Simulation summary

At the DFT (PBEsol) level, C49 TiSi2 (Cmcm) shows a first-shell Si bond distance (max.) of 3.101 angstrom.